Calculated properties

Mn<sub>3</sub>Mg<sub>2</sub>O<sub>8</sub> in P6<sub>3</sub>mc, hexagonal was studied in r2SCAN+U shifted to the HSE06 gap, where its energy at which direct absorption first reaches 1 per micrometre equals 3.37 eV, its calculated E<sub>onset</sub> − E<sub>g</sub> equals 0.25 eV, its energy at which direct absorption first reaches 10 per micrometre equals 3.66 eV, its absorption coefficient at 589 nm from direct transitions equals 0.00 per μm and its limiting efficiency of a 0.5-micrometre-thick solar cell based on the direct absorption spectrum equals 1.8 %. Sc6Se2S3 in C2/m was studied in r2SCAN meta-GGA, where its elastic modulus c<sub>46</sub> equals 18.5 GPa.